When ZnAlAsS (space group R3m) is calculated with r2SCAN, averaged at 300 K, over all directions, the ⟨mh*⟩ is 0.54 mₑ. When Ta3O6N (space group Cm, No. 8) is calculated with r2SCAN+rVV10, averaged at 300 K, the ⟨mh*⟩ is 3.43 mₑ. We ran r2SCAN+rVV10, without spin-orbit coupling, averaged at 300 K, over all directions on Mg4VO5 (space group I4/m) and found that its ⟨mh*⟩ is 21.41 mₑ. We ran r2SCAN+rVV10, averaged at 300 K on orthorhombic LaInO3 (space group Pnma) and found that its ⟨mh*⟩ is 1.33 mₑ.